Simulation summary

tetragonal MgO6Sb2 (P-421m) by SevenNet-0 (machine-learned potential) => elastic constant C44 65.85 GPa, Poisson's ratio (Hill average) 0.286, longitudinal speed of sound in a polycrystal 6.621 km/s, transverse speed of sound in a polycrystal 3.627 km/s, elastic Debye temperature 526.0 K
BaPbTiSe4 (P21/m) by r2SCAN => density 5.479 g/cm³, mean distance to the nearest neighbour 2.591 Å, lattice constant a 7.162 Å, lattice constant b 7.119 Å, lattice constant c 8.828 Å, β of the conventional cell 107.5 °
NaCaTlGe (F-43m) by PET-OMat-S (machine-learned potential) => volume 26.0 Å³/atom
gamma-O2Se (Pmc21) by HSE06+D3(BJ) => calculated smallest direct gap 5.269 eV
orthorhombic AgC4N3 (Ima2), (010) in-plane biaxial strain of -0.8% by LC-ωPBE => calculated band gap 9.93 eV
K2NiF4-type La2NiO4 by HISS => calculated band gap 3.25 eV; vs experiment: band gap = 4.0 eV (K2NiF4 type)
triclinic C3S8 (P-1) by HSEsol => mean electron effective mass 1.87 m_e
DyLi2Pb (Fm-3m), on the lattice of DyPd2Pb by PBEsol+U => density of states within about 0.2 eV of the Fermi level 1.386 states/eV per atom, mean Fermi velocity 0.565 10⁵ m/s, spin polarisation near the Fermi level -88.55 %, largest spin moment on one atom 4.075 μB